DFT-PBEsol run on Σ41 (540)[001] symmetric tilt grain boundary in fcc Al (remark: not checked against measurements) finished: work of separation = 1.98 J/m²
DFT-PBEsol run on Σ9(552)/(-1-12)[1-10] asymmetric tilt grain boundary of fcc copper (remark: not checked against measurements; may depend on the cell's size) finished: work of separation = 2.92 J/m²
RPBE run on Σ59 (7-13)[11-2] symmetric tilt grain boundary in rock-salt TiN (remark: not checked against measurements) finished: work of separation = 1.64 J/m²
DFT (r2SCAN) run on the Σ75 (7-51)[11-2] symmetric tilt grain boundary in bcc W (remark: not checked against measurements) finished: work of separation = 4.95 J/m²
RPBE run on Pd3Si-terminated Fe2P-type Pd2Si(0001) / 7.4 Cl atoms per nm² / Pd3Si2-terminated Fe2P-type Pd2Si(0001) junction, listed from the bottom up, close-packed rows parallel, the two leads aligned (remark: the same calculation in r2SCAN missed its lab check; an idealized interface; the parted faces rebuild; a small or negative work is unsure) finished: work of separation (at the weakest cut) = 0.09 J/m²
DFT (r2SCAN) run on Ir (fcc) Σ=3 asymmetric tilt boundary, GB planes (22-1)/(001), rotation axis [1-10] (remark: not checked against measurements) finished: work of separation = 4.62 J/m²
DFT (r2SCAN) run on Σ3 (112)[1-10] symmetric tilt grain boundary in rock-salt MgO (remark: not checked against measurements) finished: work of separation = 3.27 J/m²
DFT-PBEsol run on the Σ19 (331)[1-10] symmetric tilt grain boundary in CsCl-type RuAl (remark: not checked against measurements) finished: work of separation = 3.83 J/m²
DFT (r2SCAN) run on the (118)[1-10] symmetric tilt grain boundary in C11b MoSi2 (remark: not checked against measurements) finished: work of separation = 3.04 J/m²
RPBE run on the fcc Rh(111) / 12.4 Si atoms per nm² / fcc Rh(111) junction, listed from the bottom up, close-packed rows parallel, the two leads twinned (remark: the same calculation in r2SCAN missed its lab check; an idealized interface; a lower structure may exist) finished: work of separation (at the weakest cut) = 2.88 J/m²
DFT (r2SCAN) run on Σ33 [1-10] symmetrical tilt boundary on the (225) plane in b.c.c. molybdenum (remark: not checked against measurements) finished: work of separation = 4.74 J/m²
RPBE run on C-decorated interface (7.1 C/nm²) between two (110)-oriented C11b WSi₂ crystals, listed from the bottom up, close-packed rows parallel (remark: the same calculation in r2SCAN missed its lab check; an idealized interface; the parted faces rebuild; a lower structure may exist) finished: work of separation (at the weakest cut) = 2.86 J/m²
DFT-PBEsol run on boundary of a (11-25) twin in WC (structure type WC) (remark: not checked against measurements) finished: work of separation = 5.74 J/m²
DFT-PBEsol run on Σ7 (321)[-111] symmetric tilt grain boundary in CsCl-type IrAl (remark: not checked against measurements) finished: work of separation = 3.71 J/m²
hybrid DFT (HSE06) run on the Σ51 (117)[1-10] symmetric tilt grain boundary in diamond-cubic Si (remark: not checked against measurements; may depend on the cell's size) finished: work of separation = 2.37 J/m²
DFT (r2SCAN) run on the (10-14)[1-210] symmetric tilt grain boundary in hcp Re (remark: not checked against measurements) finished: work of separation = 5.46 J/m²
DFT (r2SCAN) run on the bcc Mo(110) / 15.5 O atoms per nm² / hcp Ru(0001) junction, listed from the bottom up, matched at 14:15 surface cells, strained by up to 1.4%, each crystal's close-packed rows turned from the last one's by 11° (remark: this method missed its lab check; an idealized interface; a lower structure may exist) finished: work of separation (at the weakest cut) = 1.76 J/m²
RPBE run on the Σ33 (225)[1-10] symmetric tilt grain boundary in CsCl-type NiAl (remark: not checked against measurements; a lower structure may exist; may depend on the cell's size) finished: work of separation = 2.90 J/m²
DFT (r2SCAN) run on Σ19 CSL symmetric tilt boundary on (532) with misorientation axis [-111] in body-centred cubic Nb (remark: not checked against measurements; may depend on the cell's size) finished: work of separation = 4.09 J/m²
DFT (r2SCAN) run on MnP-type NiSi(010)/7 S atoms per nm²/MnP-type NiSi(010) junction, listed from the bottom up, close-packed rows parallel (remark: this method missed its lab check; an idealized interface) finished: work of separation (at the weakest cut) = 0.78 J/m²
DFT (r2SCAN) run on the Σ75 (7-51)[11-2] symmetric tilt grain boundary in CsCl-type RhAl (remark: not checked against measurements) finished: work of separation = 2.78 J/m²
RPBE run on (11-26) twin boundary in TaN of WC structure type (remark: not checked against measurements) finished: work of separation = 3.23 J/m²
DFT-PBEsol run on (111)-oriented Al₃Sc–O–Al₃Sc sandwich with AuCu3-type leads and 15 interlayer atoms per nm², listed from the bottom up, close-packed rows parallel, the two leads twinned (remark: the same calculation in r2SCAN missed its lab check; an idealized interface; the parted faces rebuild; a lower structure may exist) finished: work of separation (at the weakest cut) = 1.41 J/m²
DFT-PBEsol run on Σ59 (553)[1-10] symmetric tilt grain boundary in rock-salt TiC (remark: not checked against measurements) finished: work of separation = 5.44 J/m²